Computed values

With WC, we obtain for SnSeO5 [Pnma, orthorhombic] (remark: doubtful: it includes the strain energy of another functional's geometry) a formation energy of -0.46 eV per atom.
With DFT (PBEsol), we obtain for CsTlF2 [P4/mmm] a formation energy of -2.10 eV per atom.
With DFT (PBE), we obtain for BaPd2PAs [P4mm, tetragonal] a formation energy of -0.78 eV per atom.
Calculations on HfVO4 [I-4m2, tetragonal] with optB88-vdW (remark: doubtful: it includes the strain energy of another functional's geometry) yield a formation energy of -3.19 eV per atom.
Calculations on InGaPSb [P2221] with PW91 (remark: doubtful: it includes the strain energy of another functional's geometry) yield a formation energy of -0.16 eV per atom.
Calculations on PtNiGeSi [P4mm, tetragonal] with PET-OMat-S (machine-learned potential) yield a formation energy of -0.33 eV per atom.
Calculations on HfNb2CN2 [C2/m, monoclinic] with PET-OMat-S (machine-learned potential) yield a formation energy of -1.11 eV per atom.
Calculations on K4AgAlSn2 [C2/m, monoclinic] with DFT (PBEsol) yield a formation energy of -0.15 eV per atom.
With DFT-LDA, we obtain for GaBi [R-3m, rhombohedral] a formation energy of 0.18 eV per atom.
With DFT (PBE), we obtain for ordered Sn0.5Si1.5GeC [P3m1, trigonal] a formation energy of 0.19 eV per atom.
Calculations on Pb2HfTiO6 [Amm2] with revPBE (remark: doubtful: it includes the strain energy of another functional's geometry) yield a formation energy of -2.23 eV per atom.
Calculations on CdHgAsCl [R3m, rhombohedral] with DFT (PBEsol) (remark: doubtful: it includes the strain energy of another functional's geometry) yield a formation energy of -0.23 eV per atom.
Calculations on ordered NiAs0.5Sb0.5 [P-6m2, hexagonal] with DFT (PBEsol) yield a formation energy of -0.29 eV per atom.
Calculations on Cu2Co3Ni3 [P4mm, tetragonal] with SCAN (remark: doubtful: it includes the strain energy of another functional's geometry) yield a formation energy of 0.05 eV per atom.
Calculations on Al7N2P3As2 [Imm2, orthorhombic] with PET-OMat-S (machine-learned potential) yield a formation energy of -0.59 eV per atom.
Calculations on ordered Sn0.125Si0.875 [R3, rhombohedral] with PET-OMat-S (machine-learned potential) yield a formation energy of 0.20 eV per atom.
Calculations on HfVCd [I4mm, tetragonal] with DFT (PBEsol) yield a formation energy of 0.17 eV per atom.
With DFT (PBEsol), we obtain for TiSi4C5 [I-4m2, tetragonal] a formation energy of -0.17 eV per atom.
With DFT (PBEsol), we obtain for ZrGeO4 [Pmma] a formation energy of -2.54 eV per atom.
Calculations on MnFe2Pd9 [P4/mmm] with MACE-MPA-0 (machine-learned potential) yield a formation energy of -0.15 eV per atom.
With PET-OMAD-S (machine-learned potential), we obtain for Ca2AgSn [Amm2] a formation energy of -0.49 eV per atom.
Calculations on CuBiTe2 [R3m] with PET-OMat-S (machine-learned potential) yield a formation energy of 0.00 eV per atom. Experiment gives CuBiTe2 (phase not stated) a formation enthalpy of -61.3 kJ/mol (298 K, EMF).
Calculations on AlTaO4 [I-4m2] with AM05 yield a formation energy of -2.81 eV per atom.
Calculations on ordered Cd0.5Hg0.25Zn0.25S [P3m1, trigonal] (P3m1 ordering, 30% unlike pairs) with PET-OMat-S (machine-learned potential) yield a formation energy of -0.53 eV per atom.